Simulation summary

At the r²SCAN linear response level, FeCoSi [P-3m1] (transition: Curie) shows a Curie temperature T$_C$ in the mean-field approximation (linear-response method) of 1565 K, a Curie-Weiss temperature from linear response of 1274 K, an energy width of the spin-wave dispersion from a linear-response (LR) calculation of 914 meV and a spin-wave stiffness D from linear response of 535 meV Å².